Calculated properties

1. B3 In2 N5 (I-4m2): r²SCAN CBM effective mass 0.23 mₑ
2. Se (C222_1), -1% axial strain in the [010] direction: LDA (remark: doubtful: it relaxed to a cell whose proportions differ from the given one's by over 8%) CBM effective mass 0.87 mₑ